Simulation summary

crystal  symmetry  lab value  method  result
zirconium(III) iodide  Cmcm  ZrI3 (hexagonal, P63/mcm): density = 5.18 g/cm³  r2SCAN+D4  D_calc 5.04 g/cc; energy relative to competing phases 35 meV per atom
Cs3Cu8Se6  C2/m  -  r2SCAN+rVV10  D_calc 6.16 g/cc; energy relative to competing phases 19 meV per atom; cohesion energy 3.61 eV/atom; DOS at the Fermi level 0.31 per eV per atom
Li7Si2NO10  Cm  -  r2SCAN  D_calc 2.49 g/cc; energy relative to competing phases 69 meV per atom; cohesion energy 4.83 eV/atom
YbMoO4Cl  C2/m  -  r2SCAN  D_calc 5.18 g/cc; energy relative to competing phases -18 meV per atom; cohesion energy 5.45 eV/atom
K3Ni2O4  Cmcm  -  PBE  D_calc 3.31 g/cc; energy relative to competing phases -10 meV per atom; cohesion energy 3.96 eV/atom; DOS at the Fermi level 0.51 per eV per atom
D03 TaW3  -  -  PBE  D_calc 18.38 g/cc; cohesion energy 8.42 eV/atom; DOS at the Fermi level 0.43 per eV per atom
LiRhPdAs  P4/nmm  -  r2SCAN  D_calc 8.99 g/cc; energy relative to competing phases 93 meV per atom; cohesion energy 4.01 eV/atom; DOS at the Fermi level 0.54 per eV per atom
Ba8PdTe5O24  R3m  -  r2SCAN  D_calc 6.12 g/cc; cohesion energy 4.67 eV/atom
AgMgF3  R-3  -  r2SCAN  D_calc 4.71 g/cc; cohesion energy 4.17 eV/atom
CuSO4·H2O  P-1  -  r2SCAN+rVV10  D_calc 3.42 g/cc; energy relative to competing phases -15 meV per atom; cohesion energy 4.13 eV/atom
NaLuF4  I41/amd  -  r2SCAN  D_calc 6.05 g/cc; energy relative to competing phases 18 meV per atom; cohesion energy 5.42 eV/atom
Cu2NiO3  C2/c  -  r2SCAN  D_calc 6.74 g/cc; energy relative to competing phases 41 meV per atom; cohesion energy 4.35 eV/atom
Cs2AgYCl6  Fm-3m  -  r2SCAN  D_calc 3.64 g/cc; energy relative to competing phases -16 meV per atom; cohesion energy 3.79 eV/atom
Pb4CuO5  P422  -  r2SCAN  D_calc 7.91 g/cc; energy relative to competing phases 120 meV per atom; cohesion energy 3.97 eV/atom
MnFe2F9  P4/mmm  -  PBE  D_calc 3.17 g/cc; cohesion energy 4.27 eV/atom; DOS at the Fermi level 0.17 per eV per atom
CaMnPH  P4/nmm  -  r2SCAN+rVV10  D_calc 3.39 g/cc; energy relative to competing phases -48 meV per atom; cohesion energy 3.81 eV/atom
K2MnTe2  Ibam  -  PBE  D_calc 3.52 g/cc; energy relative to competing phases -33 meV per atom; cohesion energy 2.89 eV/atom
Cr2ReB  Cmcm  -  r2SCAN  D_calc 11.82 g/cc; energy relative to competing phases 29 meV per atom; cohesion energy 5.36 eV/atom; DOS at the Fermi level 0.74 per eV per atom
La5Ge3As  P63/mcm  -  r2SCAN  D_calc 6.12 g/cc; energy relative to competing phases 125 meV per atom; cohesion energy 4.84 eV/atom; DOS at the Fermi level 0.05 per eV per atom
K2MgNiF6  P4/mmm  -  r2SCAN+U  D_calc 3.57 g/cc; energy relative to competing phases 1 meV per atom
NaOH·2H2O  P-1  -  r2SCAN+rVV10  D_calc 1.69 g/cc; energy relative to competing phases 12 meV per atom; cohesion energy 3.59 eV/atom
La2NiFeO6  C2/m  -  r2SCAN+U  D_calc 6.88 g/cc; energy relative to competing phases 11 meV per atom; DOS at the Fermi level 0.12 per eV per atom
YCo6  Pnnm  -  r2SCAN  D_calc 7.81 g/cc; energy relative to competing phases 29 meV per atom; cohesion energy 4.70 eV/atom; DOS at the Fermi level 0.46 per eV per atom
CoAl2CrO6  Cm  -  PBE  D_calc 4.36 g/cc; energy relative to competing phases 80 meV per atom; cohesion energy 5.64 eV/atom
YbAg  Cmcm  YbAg (high-temperature form, CsCl type, Pm-3m): density = 9.36 g/cm³ (X-ray density, X-ray diffraction)  r2SCAN  D_calc 9.27 g/cc; energy relative to competing phases -33 meV per atom; cohesion energy 2.79 eV/atom; DOS at the Fermi level 0.90 per eV per atom
Sr2CaSnSe4  P4/mmm  -  r2SCAN  D_calc 4.66 g/cc; energy relative to competing phases 29 meV per atom; cohesion energy 4.23 eV/atom
KTiF5  C2221  -  PBE  D_calc 2.48 g/cc; energy relative to competing phases -26 meV per atom; cohesion energy 5.03 eV/atom
EuRh2Si2  I4/mmm  -  r2SCAN  D_calc 8.05 g/cc; energy relative to competing phases -100 meV per atom; cohesion energy 5.55 eV/atom; DOS at the Fermi level 0.53 per eV per atom
Mn3FeGaS6  P63  -  r2SCAN  D_calc 3.31 g/cc; energy relative to competing phases 47 meV per atom; cohesion energy 4.05 eV/atom
CeGdNiCu  Amm2  -  r2SCAN  D_calc 8.09 g/cc; cohesion energy 4.35 eV/atom; DOS at the Fermi level 1.06 per eV per atom
YMn7O12  Im-3  -  r2SCAN  D_calc 5.45 g/cc; cohesion energy 5.34 eV/atom; DOS at the Fermi level 0.161 per eV per atom
Cr2O5  C2/c  -  r2SCAN  D_calc 3.51 g/cc; cohesion energy 4.89 eV/atom; DOS at the Fermi level 0.065 per eV per atom